[r2SCAN] wurtzite-stannite Cu2HgGeS4 (Pmn21), Te substituting for S (site 2 of 3), 1 in 16: unit-cell edge length a = 7.774 Å, b-axis length = 6.576 Å, c = 6.382 Å, average of the 4 shortest interatomic distances from the doping site = 2.592 Å, volumetric strain based on volume per atom = 2.463 %
[r2SCAN] CsY2TlSe4 (P-6m2, No. 187), (11-20)-oriented surface, 10.3 Å thick: average nearest-neighbor distance = 2.922 Å, separation of the film's two opposite outermost atomic planes = 9.712 Å, minimum distance between any two atoms = 2.702 Å
[CHGNet 0.3.0 (machine-learned potential)] Cu2O3 (Fdd2, No. 43), (110)-oriented surface, 7.5 Å thick: E_surf = 1.84 J m⁻²
[r2SCAN+SOC] Au4Ag2Cd2Sn (C2/m): DOS within ~0.4 eV of E_F = 0.293 states/eV per atom
[HSE12] SrRhGeSi2 (I4mm), neutral Ge vacancy, 25-atom cell: DOS within ~0.4 eV of E_F = 0.312 states/eV per atom
[mBEEF] Cs2PbF6 (P-3m1, No. 164), (11-20)-oriented surface, 12.8 Å thick (remark: doubtful: it includes the strain energy of another functional's geometry): E_surf = 0.31 J m⁻²
[r2SCAN] InGa5N6 (C2, No. 5), (100)-oriented surface, 14.6 Å thick: electron affinity (EA) = 4.47 eV
[HISS] Ti2AlC (R3m, No. 160), (11-20)-oriented surface, 7.6 Å thick (remark: doubtful: it includes the strain energy of another functional's geometry): E_surf = 2.71 J m⁻²
[PBEsol] Rb2AgCl7 (C2/m, No. 12), (010)-oriented surface, 10.3 Å thick: E_surf = 0.12 J m⁻²
[r2SCAN+SOC] ScF3 (Pm-3m), Br substituting for F, 1 in 24: substitution energy = 3.64 eV
[PBEsol] PtCu4Ga (P-3m1, No. 164): K_0 = 175 GPa
[r2SCAN] MoRuNi (P21/m, No. 11), (010)-oriented surface, 4.2 Å thick: E_surf = 2.52 J m⁻²